First-principles data

crystal & symmetry & theory & result \\
\hline
tetragonal Mn$_{2}$Gd$_{2}$BaO$_{7}$ & P4$_{2}$/mnm, no. 136 & r2SCAN+U & Ba 5d PDOS at E$_{F}$ (states/eV/Ba atom) 0.003; Gd 5d PDOS at E$_{F}$ (states/eV/Gd atom) 0.008; Gd 4f PDOS at E$_{F}$ (states/eV/Gd atom) 0.003; Mn 3d PDOS at E$_{F}$ (states/eV/Mn atom) 0.25; O 2p PDOS at E$_{F}$ (states/eV/O atom) 0.068 \\
IrRhMgY & F$\bar{4}$3m, no. 216 & r²SCAN & Y 4d PDOS at E$_{F}$ (states/eV/Y atom) 0.35; Rh 4d PDOS at E$_{F}$ (states/eV/Rh atom) 0.49; Ir 5d PDOS at E$_{F}$ (states/eV/Ir atom) 0.45 \\